At the PBEsol level, a (010)-oriented surface of Sr3Pd2Sn3 (space group C2/m, No. 12) (film thickness 9.3 Å) shows a mean NN distance of 2.869 Å, a z_max − z_min of the slab's atomic positions of 7.524 Å and a minimum interatomic distance of 2.622 Å. According to r2SCAN, a (010)-oriented surface of RaCoN3 (space group C2/m, No. 12) (film thickness 4.5 Å) has a mean NN distance of 1.696 Å, a z_max − z_min of the slab's atomic positions of 2.158 Å and a minimum interatomic distance of 1.170 Å.